With HSE06, we obtain for a substitutional Os impurity at the Si site (Os_Si) in alpha-quartz silica (space group P3₂21) (total magnetic moment 3 μB for q = -1 and 2 μB for q = -2, metastable configuration at q = -1) (remark: such values missed their lab check) a Franck–Condon shift d_FC in charge state -1, from the geometry of charge state -2 of 1.37 eV, a dimensionless Huang–Rhys coupling constant S for the defect relaxing in charge state -1 from its charge -2 geometry of 57, an effective vibrational quantum ħΩ at charge -1 along the generalized coordinate Q between charge states -1 and -2 of 19 meV, a Franck–Condon shift d_FC in charge state -2, from the geometry of charge state -1 of 1.27 eV, a dimensionless Huang–Rhys coupling constant S for the defect relaxing in charge state -2 from its charge -1 geometry of 38 and an effective vibrational quantum ħΩ at charge -2 along the generalized coordinate Q between charge states -1 and -2 of 27 meV.

Calculations on Li-Sc co-doped wurtzite ZnO with 8.33% Li and 8.33% Sc on the cation sites (0 GPa, Zn₄₀Li₄Sc₄O₄₈ quasirandom supercell, single configuration) with r²SCAN+rVV10 (remark: not checked against measurements) yield a squared thickness-mode coupling factor k_t² of 11.4 %.

With optB88-vdW//rev-vdW-DF2, we obtain for cyclo[CCCH(O)CHCHCH]_ad → CHCHCHCCCHO_ad on the (10-11) surface of Ru (remark: not checked against measurements) an energy of reaction with all species adsorbed separately of -0.67 eV.

With ωB97M-V/SMD//B3LYP-D4, we obtain for the formation of CH₃COOH and GeF₂(GeH₃)(OGeH₃) from CH₃C(O)OOH and GeF₂(GeH₃)₂ in aqueous solution (purely implicit solvation in pure water, undissociated molecules at 1 M) (remark: checked against only a few measurements) a Gibbs free energy of reaction at 25 °C of -379.0 kJ mol⁻¹ and an electronic energy of reaction of -385.6 kJ mol⁻¹.

With HSE06, we obtain for Tc on Ga's site in InGaZnO4 (space group P2/m) (Ga and Zn ordered in rows, charge +2, spin 1, about Cs symmetry, nucleus: Tc with 5 O at 1.78 to 2.10 Å, part of the defect and with the most spin) (remark: transition-metal guests' couplings missed their lab check; the orbital term is left out, and may be large) a smallest-magnitude principal component of the technetium-99 hyperfine interaction of -193 MHz, an intermediate-magnitude principal value of the ⁹⁹Tc hyperfine tensor of -387 MHz, a ⁹⁹Tc principal hyperfine coupling constant of largest magnitude of -393 MHz and a core spin-polarization term in the contact hyperfine coupling of technetium-99 of -77.5 MHz.

With harmonic transition-state theory on optB88-vdW//rev-vdW-DF2, we obtain for the reaction CHCC* → CCC* + H* on Al-terminated Al3Ta(110) (remark: the same calculation in rev-vdW-DF2 missed its lab check on barriers) a log10(k_1/s⁻¹), forward step, T = 200 °C of -3.5, a log10(k_1/s⁻¹), forward step, T = 300 °C of -0.5, a log10(k_1/s⁻¹), forward step, T = 400 °C of 1.6 and a log10(k_rev/s⁻¹) at 300 °C, per site at unit coverages of 1.7.

Calculations on one Hf atom on free-standing monolayer 1H-WS2 with O in place of one S of the upper face with rev-vdW-DF2 on r²SCAN+rVV10 geometries (remark: not checked against measurements) yield a top-to-bottom penetration barrier (E_b) from the as-landed adsorbed state of 3.83 eV and a bottom-to-top penetration barrier (E_b) from the as-landed adsorbed state of 2.32 eV.

With r2SCAN, we obtain for interstitial N in monoclinic HfO2 (space group P21/c) (charge -1, at a 3-fold site of O, C1 symmetry, atom: the defect's N, with 1 O and 3 Hf as neighbours) (remark: the structure may be metastable in r2SCAN) a maximum eigenvalue of the atom's 3×3 on-site Hessian block (all other atoms frozen) of 24.9 eV/Å², a second-largest eigenvalue of the single-atom Hessian (all other atoms frozen) of 22.5 eV/Å² and a smallest eigenvalue of the on-site force-constant matrix with all other atoms held fixed of 13.2 eV/Å².

With r²SCAN+rVV10, we obtain for the reaction O-H* + Hf(NMe2)4 → O-Hf(NMe2)3* + HNMe2 (Hf(NMe2)4 = tetrakis(dimethylamido)hafnium) at a full inhibitor layer of butylphosphonic acid (bound by BuPO3H2 + OH* → PC4H10O3* + H2O; 3.4 per nm²), less one molecule per cell, on amorphous TiO2 with 4.1 OH per nm² (1.46 nm² cell) (remark: not checked against measurements; one patch of a glass that a learned potential made; the reference layer relaxed to a lower form; the separated products may be too high) an overall energy change of reaction from isolated reactants to isolated products of 0.86 eV.

With HISS, we obtain for an O vacancy with added N near the interface of amorphous Al2O3 on amorphous InGaZnO4 (2.5 Å into the amorphous InGaZnO4 from interface 2) (remark: one site in one model; the glass itself may hold the carrier; includes a wider rearrangement of the stack; the same calculation in HSE06 missed its lab check) a +2/-1 CTL referenced to the VBM of amorphous InGaZnO₄ of 2.65 eV.

With r²SCAN + dilute-defect thermodynamics, we obtain for antisite Zr on the Si sublattice (Zr_Si) in zirconium disilicide (space group Cmcm) (Si site, Wyckoff 4c, nearest neighbor Si, d_NN = 2.60 Å) (remark: not checked against measurements) a low-T effective defect formation energy, E_f^eff, for the on-stoichiometry crystal of 4.94 eV.

With r²SCAN+rVV10, we obtain for a C atom (in C2H11AlHfN3; bonded to 3 H and Al; C-Al 1.97 Å) of the adsorbed product of the step Hf-N-H* + AlMe3 → Hf-N-AlMe2* + CH4 (earlier: HfCl4 binds at N-H and loses Cl as HCl, then NH3 replaces the grafted group's Cl with NH2, releasing HCl (three times)) on (0001)-oriented β-Si₃N₄ with surface concentrations of 6.0 × 10¹⁴ NH₂/cm² and 6.0 × 10¹⁴ NH/cm² (adsorbed at an areal density of 0.67/nm²) (remark: the product may have lower forms) an interatomic distance between bonded C and H atoms of 1.10 Å and a vertical position with respect to the top non-H surface atom prior to adsorption of 4.5 Å.

Calculations on an In atom (with a share of the trapped electrons; neighbours O at 2.22, 2.27, 2.29, 2.31 and 2.31 Å; nearest metal Zn at 2.68 Å; 4.77 Å from the defect) at interstitial H (charge -1; as a hydroxyl; nearest metals Zn at 2.4 Å, Zn at 2.4 Å, In at 2.7 Å, In at 2.7 Å and Ga at 2.7 Å) in amorphous InGaZnO_x (In/Ga/Zn molar ratio 5/1/3) with LAK ΔSCF on r²SCAN geometries (remark: not checked against measurements; a learned potential made the glass; it may ionize in a larger cell; metals trap two of the electrons, and in HSE06 such forms are almost never as stable as charge +1; without the cell's charged background, about 0.2 eV higher per unit of positive charge) yield a ΔBE(In 3d) relative to the In mean in the defect-free film of -0.46 eV.

With r²SCAN+rVV10, we obtain for Hf₀.₅Zr₀.₅O₂, tetragonal, S.G. P42/nmc (coherent with the (011) plane of the polar phase at +1% biaxial strain, in its own most stable orientation, one SQS supercell (Hf₁₆Zr₁₆O₆₄)) (remark: not checked against measurements) a direction-averaged optical permittivity of 4.89.

With ωB97M(2)//PBE0-D3(BJ), we obtain for the gas-phase reaction MoO3 → MoO2 + O (remark: not checked against measurements) a bond dissociation energy at 298 K (as an enthalpy) of 586.7 kJ mol⁻¹.

With LDA on r²SCAN+rVV10 geometries, we obtain for a free-standing (111) film of 5 cation layers cut from polar orthorhombic (Pca21) Hf0.5Zr0.5O2 (polar axis c, Hf and Zr in alternate planes, with 6 H2O taken up on each face per 45 Å² cell) (remark: not checked against measurements; includes the effect of the field from its faces' net charge) a slab energy in excess of the bulk crystal and free H₂O at 0 K, divided by the total area of both surfaces of -1.286 J m-2 and an energy above the monoclinic bulk (space group P21/c), with H₂O referenced to the free molecule at 0 K of -321.0 meV per cation.

With HSE06, we obtain for a substitutional Si impurity at the N site (Si_N) in orthorhombic tantalum(V) nitride (8f Wyckoff site, 4 Ta neighbours, mean distance 2.12 Å) (remark: a charge may not be stable; a lower state may be missing; not checked against measurements) a (5+/1+) CTL above the VBM of 2.02 eV and a (5+/1+) CTL below the CBM of 0.25 eV.

Calculations on an Au vacancy (V_Au) in face-centered cubic gold with PBEsol (remark: this method missed its lab check) yield a one third of the trace of the isotropic elastic dipole tensor, Tr(P)/3 (positive if the defect expands the lattice) of -7.3 eV.

With HSE06, we obtain for the C-H pair (C_O–Hᵢ) in monoclinic zirconia (space group P2₁/c) (ground-state structure at each charge state q) (remark: not checked against measurements) a defect level E(+3/+1) − E_v, hydrostatic strain with ΔV/V₀ = -1.5% of 2.664 eV, a defect level E(+3/+1) − E_v, hydrostatic strain with ΔV/V₀ = +1.5% of 2.809 eV, a CTL (+3/+1) referenced to the valence band edge, -2% in-plane biaxial strain on (001) of 2.943 eV, a CTL (+3/+1) referenced to the valence band edge, +2% in-plane biaxial strain on (001) of 2.662 eV, a defect level E(+3/+1) − E_v, uniaxially stressed along [100] to -1% strain of 2.709 eV and a defect level E(+3/+1) − E_v, uniaxially stressed along [100] to +1% strain of 2.767 eV.

Calculations on an O vacancy in a stack of monoclinic HfO₂(001) sandwiched between TaN(001) electrodes (in monoclinic HfO₂, 8.9 Å from the outermost electrode layer at interface 2, site with 3 Hf nearest neighbours, areal density 7.5×10¹³ cm⁻²) with r2SCAN (remark: one site in one model; not checked against measurements) yield a defect formation energy at the electrode Fermi level, referenced to O₂ molecules of 6.76 eV, a ΔE_scav for O from this site to an interstitial position in the bulk-like part of the electrode (< 0 favourable) of 4.46 eV, an O scavenging energy, site to pre-existing electrode N vacancy (negative if favorable) of 4.05 eV and an O transfer energy from this site to the nearer interface (negative = favourable) of 0.78 eV.

Calculations on NiWP (space group P-62m) (r2SCAN-relaxed structure) with HSE06 + Boltzmann transport with a constant mean free path (remark: not checked against measurements) yield a relative resistivity change in a transverse magnetic field (orbital effect, averaged over three axes, B times mean free path of 100 T nm) of 0.79 %, a relative resistivity change in a transverse magnetic field (orbital effect, averaged over three axes, B times mean free path of 1000 T nm) of 27 %, an orbital LMR at B × MFP = 100 T nm (mean of three axes) of 0.29 % and an orbital LMR at B × MFP = 1000 T nm (mean of three axes) of 8.0 %.

Calculations on an O atom (neighbours In at 2.07 Å (which has 5 O), In at 2.16 Å (6 O), In at 2.20 Å (6 O)) in amorphous InGaZnO_x (In/Ga/Zn molar ratio 5/1/6) (non-defective cell, melt-quench realization 2) with LAK ΔSCF on r²SCAN geometries (remark: not checked against measurements; a learned potential made the glass) yield a ΔBE(O 1s) relative to the O mean in the defect-free film of -0.32 eV.

With ωB97X-D3(BJ), we obtain for gaseous AsH2(OSiMe3) (name: (trimethylsiloxy)arsine) a zero-point energy correction of 3.600 eV.

With r²SCAN+rVV10, we obtain for the P21/c monoclinic phase of Hf₀.₅Zr₀.₅O₂ with Yb dopants at 18.8% of cation sites and charge-neutralizing O vacancies at 4.69% of sites (0 GPa, Hf₁₃Zr₁₃Yb₆O₆₁ quasirandom supercell, single configuration) (remark: the monoclinic phase is strongly distorted) a ρ of 8.108 g/cc and an effective polar phonon frequency ω_eff of 331 1/cm.

With harmonic transition-state theory on RPBE//rev-vdW-DF2, we obtain for the surface reaction Sc(CH₃CH(CH₂)CH₃)I2(ads) → ScI₂(ads) + CH₃CH(CH₂)CH₃(ads) on Al₃Sc(111) with mixed Al/Sc termination (remark: the saddle is mainly another motion than the bond's breaking) a log10(k_1/s⁻¹), forward step, T = 200 °C of 4.1, a log10(k_1/s⁻¹), forward step, T = 300 °C of 5.5, a log10(k_1/s⁻¹), forward step, T = 400 °C of 6.5 and a log10(k_rev/s⁻¹) at 300 °C, per site at unit coverages of 7.9.

Calculations on an ordered monolayer of the alkyne C14H26 (R-C≡CH → RCC* + ½ H2, R = dodecyl) on clean Cu(111) (grafting density 5.21 molecules/nm², 2 per simulation cell) with r²SCAN+rVV10 on rev-vdW-DF2 geometries (remark: not checked against measurements) yield an average reaction energy per adsorbate (uncoated surface and gas as reference, negative = favourable) of -1.93 eV and a work function of the unfunctionalized surface of 4.95 eV.

With r2SCAN, we obtain for an O atom (bonded to 3 Ga; 2.90 Å from the defect) at an O vacancy holding one H (charge -1; as H on metal; the missing O was bonded to 3 Ga; nearest metals Ga at 1.6 Å, Ga at 1.9 Å, Ga at 2.4 Å, Ga at 3.2 Å and Ga at 3.5 Å) in Ga₂O₃ in the amorphous state (remark: such values missed their lab check; a learned potential made the glass; metals trap two of the electrons, and in HSE06 such forms are almost never as stable as charge +1) a ¹⁷O quadrupole coupling C_Q (eQV_zz/h) of 3.80 MHz and an EFG asymmetry parameter η of 0.49.

With r2SCAN, we obtain for interstitial H next to interstitial O in diamond cubic Si (space group Fd-3m) (net spin 0 μB at charge +1 and 1 μB at charge 0) (remark: one charge is never the lowest (negative U); such barriers missed their lab check, and real ones can be far lower) an E_b (Marcus), electron capture, q = +1 of 0.04 eV and an activation barrier for capture of a hole at charge 0, Marcus model of 1.82 eV.

Calculations on the gas-phase dissociative ionization e⁻ + AlH3(OH2) → AlH2(OH2) + H⁺ + 2 e⁻ with B2GP-PLYP-D3(BJ)//ωB97X-D3(BJ) (remark: not checked against measurements) yield a thermochemical threshold E_th(0 K) of 17.23 eV.

With HSE06 + Boltzmann transport with a constant mean free path, we obtain for PdLa (space group Cmcm) (relaxed using the r2SCAN functional, a the shortest axis and b the longest) (remark: not checked against measurements) a relative resistivity change in a transverse magnetic field (orbital effect, averaged over three axes, B times mean free path of 100 T nm) of 1.2 %, a relative resistivity change in a transverse magnetic field (orbital effect, averaged over three axes, B times mean free path of 1000 T nm) of 28 %, an orbital LMR at B × MFP = 100 T nm (mean of three axes) of 0.67 % and an orbital LMR at B × MFP = 1000 T nm (mean of three axes) of 18 %.

Calculations on SiCl₂F₂(ads) → SiCl₂F(ads) + F(ads) on Si-terminated NiSi₂(111) with optB88-vdW//rev-vdW-DF2 (remark: not checked against measurements) yield an energy of reaction with all species adsorbed separately of -0.73 eV.

With r²SCAN with HSE06 band edges + a polaron self-interaction correction, we obtain for a substitutional Nb impurity at the Zn site (Nb_Zn) in zincite (zinc oxide) (remark: less sure for a partly filled d or f shell; an unsure finite-size correction; the host's gap may be too narrow) a (3+/2+) CTL above the VBM of 1.89 eV and a (3+/2+) CTL below the CBM of 0.65 eV.